Calculated properties

[DFT-r2SCAN] CaRu₂Sb₃ (space group Cmcm): average Bader volume of Ca = 13.9 Å³, average Bader volume of Ru = 18.9 Å³, average Bader volume of Sb = 26.0 Å³